WZ AlAs, (112̄0) surface plane, 4.0 Å film by DFT-HSE06 => conduction band minimum below the vacuum level 3.44 eV; vs experiment: AlAs (F-43m): electron affinity = 3.5 eV (300 K)
Cs₂H₆SnO₆ in No. 148 by PBE0@PBE => calculated band-gap energy 6.03 eV
ZnCu₂SiSe₄ in No. 82, substitutional Ga on the Zn site (Ga_Zn), 1 in 4 by DFT-r2SCAN => substitutional energy 1.56 eV
InAlN₂ (indium aluminum nitride) in No. 26, neutral In-on-Al antisite defect (In_Al), 32-atom cell by HSE06@PBE => calculated largest E_g near the Fermi energy 2.213 eV, calculated E_LUMO − E_HOMO 2.213 eV; vs experiment: Al0.5In0.5N (alloy, wurtzite, P63mc): optical gap = 2.56 eV (film, sputtered on sapphire, degenerate n-type 10^20-10^21 cm-3, Burstein-Moss shifted)
InGaAl₂Se₆ (indium gallium aluminum selenide) in No. 1, neutral Se vacancy defect (Vac_Se) (site 5 of 6), 30-atom cell by DFT-PBEsol => average outward relaxation of the first-neighbor shell around the defect 0.002 Å, greatest distance moved by any host atom 0.782 Å
MgPbO₃ (magnesium lead oxide) in No. 161 by DFT-PBE => calculated largest E_g near the Fermi energy 3.115 eV, calculated E_LUMO − E_HOMO 1.059 eV
In₂GaAlO₆ (indium gallium aluminum oxide) in No. 187, substitutional Pb on the In site (Pb_In), 1 in 6 by DFT-PBE => lattice parameter a 3.351 Å, c lattice constant 12.19 Å, average of the 6 shortest interatomic distances from the doping site 2.354 Å, ΔV/V (per-atom volumes) 2.148 %
Hf₂ZrS₆ (hafnium zirconium sulfide) in No. 12, ultrathin sheet, 1 layer by PBE+D3(BJ) => E_vac − E_VBM 6.37 eV
Sr₅Si₃ (strontium silicide) in No. 69 by DFT-PBE => lattice parameter a 11.41 Å, b-axis length 11.41 Å, c lattice constant 15.89 Å
NbSSe, substitutional Bi on the Nb site (Bi_Nb) in a sheet, 25% Bi by PW91 => mean density of states in a window of roughly ±0.4 eV centred on E_F 0.408 states/eV per atom
WC-type VN, (112̄0) surface plane, 6.9 Å film by DFT-PBE => specific surface energy 3.20 J/m2
Ga3Al3As3Sb2P in P31m by MACE-MPA-0+D3(BJ) (machine-learned potential) => volume 24.1 Å³/atom
InGaS₂ (indium gallium sulfide) in No. 164, ultrathin sheet, 1 layer by r2SCAN+rVV10 => harmonic mean of the directional hole effective masses 3.452 m_0
Nb₃CN₂ in No. 187, substitutional O on the C site (O_C), 1 in 4 by DFT-PBEsol => substitutional energy -3.95 eV
Nb₂SC MAX phase in No. 194, (112̄0) surface plane, 6.5 Å film by DFT-PBEsol => specific surface energy 2.24 J/m2
In₆P₂SbAs₃ in No. 6 by DFT-r2SCAN => E_form -0.34 eV atom⁻¹